Crystal, Space group, Case, Theory, Transition-state cobalt magnetic moment [μ_B], Saddle-point relaxation volume [Å^3], Closest Co-Si contact in the saddle-point configuration [Å], Closest Co-Nb contact in the saddle-point configuration [Å]
niobium disilicide (NbSi2), P6_222, Co_i migration, r²SCAN, 1.03, 14.3, 2.09, 2.46